{"compound": "Mg3Si4(BF4)6F16", "space_group": "P-3", "method": "r2SCAN", "mass density [g/cm^3]": 2.38, "formation energy with respect to competing phases [meV/atom]": 6}
{"compound": "YTa3N6", "space_group": "P63/m", "method": "r2SCAN", "mass density [g/cm^3]": 9.29, "formation energy with respect to competing phases [meV/atom]": 17, "cohesive energy [eV atom⁻¹]": 7.09}
{"compound": "Ni2Fe6N", "space_group": "P4/mmm, tetragonal", "method": "r2SCAN", "mass density [g/cm^3]": 7.62, "formation energy with respect to competing phases [meV/atom]": 125, "cohesive energy [eV atom⁻¹]": 4.64, "total DOS at the Fermi energy [per eV per atom]": 0.66}
{"compound": "MoO3", "space_group": "Im-3, cubic", "system": "non-spin-polarized", "lab value": "MoO3 (molybdite, orthorhombic, Pnma): density = 4.692 g/cm³ (294 K)", "method": "r²SCAN+U", "mass density [g/cm^3]": 4.73}
{"compound": "Mo3InN5", "space_group": "P4/mmm, tetragonal", "method": "r2SCAN", "mass density [g/cm^3]": 6.74, "formation energy with respect to competing phases [meV/atom]": 318, "cohesive energy [eV atom⁻¹]": 4.94, "total DOS at the Fermi energy [per eV per atom]": 0.29}
{"compound": "SiBr4", "space_group": "Pbcn, orthorhombic", "lab value": "SiBr4 (cubic, Pa-3): density = 3.292 g/cm³ (194 K)", "method": "r2SCAN", "mass density [g/cm^3]": 3.12, "formation energy with respect to competing phases [meV/atom]": -118, "cohesive energy [eV atom⁻¹]": 2.91}
{"compound": "spinel Co3S4", "lab value": "density = 4.86 g/cm³ (linneite, cubic)", "method": "r2SCAN", "mass density [g/cm^3]": 4.81, "formation energy with respect to competing phases [meV/atom]": -43, "cohesive energy [eV atom⁻¹]": 4.25}
{"compound": "RaSnWO6", "space_group": "Pc", "method": "r2SCAN", "mass density [g/cm^3]": 7.19, "formation energy with respect to competing phases [meV/atom]": 64, "cohesive energy [eV atom⁻¹]": 5.75}
{"compound": "Cu3AsP", "space_group": "Cmcm, orthorhombic", "method": "r²SCAN+rVV10", "mass density [g/cm^3]": 6.31, "formation energy with respect to competing phases [meV/atom]": 60, "cohesive energy [eV atom⁻¹]": 3.81, "total DOS at the Fermi energy [per eV per atom]": 0.42}
{"compound": "VO2", "space_group": "Pmn21", "lab value": "VO2 (P21/c): density = 4.654 g/cm³", "method": "r²SCAN+U", "mass density [g/cm^3]": 4.65, "formation energy with respect to competing phases [meV/atom]": 8}
{"compound": "W2NdO7", "space_group": "Cmcm, orthorhombic", "method": "r2SCAN", "mass density [g/cm^3]": 8.21, "formation energy with respect to competing phases [meV/atom]": 105, "total DOS at the Fermi energy [per eV per atom]": 0.11}
{"compound": "InPd2Si", "space_group": "P2_1/m, monoclinic", "method": "r2SCAN", "mass density [g/cm^3]": 8.62, "cohesive energy [eV atom⁻¹]": 4.35, "total DOS at the Fermi energy [per eV per atom]": 0.274}
{"compound": "YRuGaSb3", "space_group": "P4/nmm", "method": "r²SCAN+rVV10", "mass density [g/cm^3]": 7.56, "formation energy with respect to competing phases [meV/atom]": 49, "cohesive energy [eV atom⁻¹]": 4.36, "total DOS at the Fermi energy [per eV per atom]": 0.23}
{"compound": "Re2La2O7", "space_group": "Fd-3m, cubic", "method": "r2SCAN", "mass density [g/cm^3]": 8.55, "formation energy with respect to competing phases [meV/atom]": 117, "cohesive energy [eV atom⁻¹]": 6.46}
{"compound": "Ti4YN5", "space_group": "R-3m, rhombohedral", "method": "r2SCAN", "mass density [g/cm^3]": 5.64, "formation energy with respect to competing phases [meV/atom]": 79, "cohesive energy [eV atom⁻¹]": 6.55, "total DOS at the Fermi energy [per eV per atom]": 0.39}
{"compound": "Nb2BiO7", "space_group": "Pc, monoclinic", "method": "r²SCAN+rVV10", "mass density [g/cm^3]": 6.73, "formation energy with respect to competing phases [meV/atom]": 52, "cohesive energy [eV atom⁻¹]": 5.99}
{"compound": "Ni2La2Se5", "space_group": "Cmc2_1, orthorhombic", "method": "r²SCAN+rVV10", "mass density [g/cm^3]": 6.40, "formation energy with respect to competing phases [meV/atom]": 82, "cohesive energy [eV atom⁻¹]": 4.92}
{"compound": "MoZrO5", "space_group": "P-1, triclinic", "method": "r²SCAN+rVV10", "mass density [g/cm^3]": 4.69, "formation energy with respect to competing phases [meV/atom]": 60, "cohesive energy [eV atom⁻¹]": 6.52}
{"compound": "AlAgO2", "space_group": "Fmmm, orthorhombic", "method": "r2SCAN", "mass density [g/cm^3]": 4.57, "formation energy with respect to competing phases [meV/atom]": 195, "cohesive energy [eV atom⁻¹]": 5.02}
{"compound": "Nb4V3Mn11", "space_group": "P4/mmm", "method": "r2SCAN", "mass density [g/cm^3]": 6.98, "cohesive energy [eV atom⁻¹]": 4.25, "total DOS at the Fermi energy [per eV per atom]": 0.47}
{"compound": "Ti5SiSb2", "space_group": "Cmcm, orthorhombic", "method": "r2SCAN", "mass density [g/cm^3]": 6.00, "formation energy with respect to competing phases [meV/atom]": 67, "cohesive energy [eV atom⁻¹]": 4.78, "total DOS at the Fermi energy [per eV per atom]": 0.70}
{"compound": "V3Mn2Fe", "space_group": "P-3m1", "method": "r2SCAN", "mass density [g/cm^3]": 6.63, "cohesive energy [eV atom⁻¹]": 4.37, "total DOS at the Fermi energy [per eV per atom]": 0.509}
{"compound": "Ir2Au2Te5", "space_group": "C2/m, monoclinic", "method": "r²SCAN+rVV10", "mass density [g/cm^3]": 10.92, "formation energy with respect to competing phases [meV/atom]": 68, "cohesive energy [eV atom⁻¹]": 4.11, "total DOS at the Fermi energy [per eV per atom]": 0.16}
{"compound": "SnTiSi", "space_group": "P2_1, monoclinic", "method": "r2SCAN", "mass density [g/cm^3]": 4.98, "formation energy with respect to competing phases [meV/atom]": 78, "cohesive energy [eV atom⁻¹]": 4.66, "total DOS at the Fermi energy [per eV per atom]": 0.26}
{"compound": "ZrMnSe3", "space_group": "P2_1/m, monoclinic", "method": "r²SCAN+rVV10", "mass density [g/cm^3]": 5.49, "formation energy with respect to competing phases [meV/atom]": 9, "cohesive energy [eV atom⁻¹]": 4.81}
{"compound": "FeSrSi2O6", "space_group": "P-1, triclinic", "method": "r²SCAN+U", "mass density [g/cm^3]": 4.14, "formation energy with respect to competing phases [meV/atom]": -2}
{"compound": "YSc4N5", "space_group": "I4/m", "method": "r2SCAN", "mass density [g/cm^3]": 4.66, "formation energy with respect to competing phases [meV/atom]": 49, "cohesive energy [eV atom⁻¹]": 6.50}
{"compound": "NbHfBa2Te6", "space_group": "P-1, triclinic", "method": "r²SCAN+rVV10", "mass density [g/cm^3]": 6.42, "formation energy with respect to competing phases [meV/atom]": 39, "cohesive energy [eV atom⁻¹]": 4.56}
{"compound": "TaFeO4", "space_group": "P2_1/c, monoclinic", "method": "r²SCAN+U+rVV10", "mass density [g/cm^3]": 7.01, "formation energy with respect to competing phases [meV/atom]": 109}
{"compound": "Ti7B10C2", "space_group": "Immm", "method": "r2SCAN", "mass density [g/cm^3]": 4.72, "formation energy with respect to competing phases [meV/atom]": 105, "cohesive energy [eV atom⁻¹]": 6.77, "total DOS at the Fermi energy [per eV per atom]": 0.17}
{"compound": "Mn3BaSe4", "space_group": "Cmcm, orthorhombic", "method": "r2SCAN", "mass density [g/cm^3]": 5.30, "formation energy with respect to competing phases [meV/atom]": 105, "cohesive energy [eV atom⁻¹]": 3.94}
{"compound": "VGa3O6", "space_group": "Pbca, orthorhombic", "method": "r²SCAN+U", "mass density [g/cm^3]": 5.33, "formation energy with respect to competing phases [meV/atom]": 35}